KFe4Se4 (space group Amm2) | r2SCAN+rVV10 | density: 4.58 g/cm³ | energy above competing phases: 11 meV/atom | cohesive energy: 4.07 eV/atom
Ca2PdBe3 (space group P63/mmc) | r²SCAN | volume: 17 Å³ per atom
GeNiV (space group Pnma, #62) | PBE | energy of formation: -0.3 eV per atom
K2TaTe4Tl (space group I-42m, #121), temperature: 300, carriers: holes, doping: 19 | AMSET in r2SCAN with spin-orbit coupling | Seebeck coefficient with 10¹⁹ holes per cm³ at 300 K by AMSET: 330 μV/K